Calculated properties

hydroxylated monoclinic ZrO2(001) with 7.5×10¹⁴ bridging OH/cm², after adsorbing 5.6×10¹⁴ HF/cm², 1.07 nm² slab cell | HSE06//r2SCAN+rVV10 (remark: a lower structure may exist; a rebuilt layer, which a real surface needn't reach) | change in vacuum level on surface modification, aligned to the potential in the slab interior -0.15 eV